DFT results

crystal & symmetry & case & method & ²⁷Al quadrupolar coupling constant [MHz] & Voronoi spin population of the atom [electrons] \\
\hline
alpha-Al$_{2}$O$_{3}$ & R$\bar{3}$c, no. 167 & Mg$_\text{Al}$-C$_\text{Al}$, charge +2, spin 1, about C1 symmetry, nucleus: Al with 6 O at 1.79 to 2.01 Å, 3.3 Å from the atom with the most spin & DD-PBE0 on HSE06 geometries & -4.69 & -0.009 \\
2H-AlN & - & Zn$_\text{Al}$-Li$_\text{Al}$, charge 0, spin 3/2, about Cs symmetry, nucleus: Al with 4 N at 1.86 to 1.89 Å, 3.82 Å from the atom with the most spin, mean of 2 alike & DD-PBE0 on HSE06 geometries & 2.31 & -0.001 \\